NaBa2TaO5 in Immm by DFT (r2SCAN) -> volume per atom 17.2 Å³/atom
KNa2PO3S in Cm, under biaxial strain of -0.5% in the (001) plane by hybrid DFT (HSE06) -> calculated electronic band gap 5.44 eV
ordered Ga0.75Al0.25As in P3m1 by DFT (r2SCAN) (remark: doubtful) -> c-axis phonon thermal conductivity κ_ph at T = 300 K 28.30 W m-1 K-1
Ba3Ca3Bi2SbH3 in R32, under 8 GPa by MACE-MPA-0 (machine-learned potential) (remark: without LO-TO splitting) -> highest Γ-point phonon frequency 1116 cm⁻¹
Cd3BeSeTe3 in Pmm2 by DFT (r2SCAN) (remark: without LO-TO splitting) -> highest Γ-point phonon frequency 433 cm⁻¹
WRu2Cu in Cmcm by optB88-vdW -> electronic DOS in a window of about ±0.2 eV centered on the Fermi energy 0.758 states/eV per atom
BaCd2Sb in P4mm by hybrid DFT (HSE06) -> minimum optical phonon frequency ω_min at the Γ point (imaginary modes negative) 41.73 cm⁻¹
Cu3Ni in Fm-3m, cell parameters taken from Cu3Al by N12-SX -> magnetization M 0.00 μ_B/atom